Simulation summary

## NbWAl6 (Cmmm), Zn incorporated on the Al sublattice (site 1 of 3), 1 in 24
rev-vdW-DF2 results
remark: doubtful: it includes the strain energy of another functional's geometry
substitutional energy: -0.18 eV

## LaAlO3 (I4/mcm), Sn substituting for Al, 1 in 8
revPBE results
remark: doubtful: it includes the strain energy of another functional's geometry
substitutional energy: 7.67 eV

## ScGe2SbTe5 (P3m1), Bi incorporated on the Ge sublattice (site 2 of 2), 1 in 8
rev-vdW-DF2 results
substitutional energy: 0.51 eV

## Cu2SnBi (P-6m2), Cd incorporated on the Sn sublattice, 1 in 8
GGA-PBE results
substitutional energy: 0.25 eV

## NiZnAl4 (I422), Ag substituting for Zn, 1 in 4
PET-MAD-S 1.6 (machine-learned potential) results
substitutional energy: 0.59 eV

## ordered Al0.5Ga0.5P (P-4m2), Si incorporated on the Al sublattice, 1 in 8
GGA-PBEsol results
remark: doubtful: it includes the strain energy of another functional's geometry
substitutional energy: 1.61 eV

## Ta2WRu (P4/mmm), Hf incorporated on the Ta sublattice, 1 in 16
PET-OMAD-S (machine-learned potential) results
substitutional energy: -0.12 eV

## TaTi3Si4 (Pmmm), Sb substituting for Si (site 2 of 2), 1 in 16
PET-MAD-S 1.6 (machine-learned potential) results
substitutional energy: 0.92 eV

## Ga2AlN3 (P3m1), S incorporated on the N sublattice (next to 4 Ga), under +4.5% of biaxial strain in the (0001) plane ({111} on the underlying cubic axes), 1 in 12
GGA-PBE results
remark: doubtful: it includes the strain energy of another functional's geometry
substitutional energy: 1.59 eV

## SrAl2Si2 (P-3m1), Sn incorporated on the Al sublattice, 1 in 12
revPBE+D3(BJ) results
remark: doubtful: it includes the strain energy of another functional's geometry
substitutional energy: 0.50 eV

## SnReS3Se (P3m1), Ta incorporated on the Sn sublattice, 1 in 4
vdW-DF-cx results
remark: doubtful: it includes the strain energy of another functional's geometry
substitutional energy: -2.59 eV

## WO3 (tungstic oxide) (P-42_1m), vanadium incorporated on the W sublattice, 1 in 8
WC results
remark: doubtful: it includes the strain energy of another functional's geometry
substitutional energy: 1.59 eV